Calculated properties

Formula	Space group	System	Functional	Remark	Surface energy [J/m2]
ilmenite-type ZnTiO3	R-3	(10-11) surface, 12.5 Å film	HISS	doubtful: it includes the strain energy of another functional's geometry	1.22
CoPd2	Immm	(010) surface, 9.2 Å film	SevenNet-0 (machine-learned potential)	-	1.71
V2MoMn	Fm-3m	(110) surface, 6.2 Å film	PBEsol+SOC	-	3.24
hexagonal Ru5Ta (10-10) surface	P-62m	16.4 Å thick film	AM05	doubtful: it includes the strain energy of another functional's geometry	3.43
V4ZnAlC2	P-6m2	(11-20) surface, 7.2 Å film	DFT-PBEsol	-	3.08
cubic trinickel silicide (311) surface	Pm-3m	6.3 Å thick film	PET-OMat-S (machine-learned potential)	-	2.24
Ta3TiC2Sn2	P3m1	(11-20) surface, 6.4 Å film	PET-OMat-S (machine-learned potential)	-	1.95
monoclinic CaLi2Br4 (110) surface	C2/m	4.0 Å thick film	r2SCAN+D3(BJ)	-	0.30
CoPd4Al5	P4/mmm	(110) surface, 8.5 Å film	DFT-PBEsol	-	1.54
rhombohedral GaCr2N (11-20) surface	R3m	4.2 Å thick film	DFT-PBEsol	-	2.01
La3Cu	Pnma	(100) surface, 3.5 Å film	HISS	doubtful: it includes the strain energy of another functional's geometry	0.98
tetragonal Al2AsBi (110) surface	I-42d	10.6 Å thick film	DFT-HSE06	-	0.59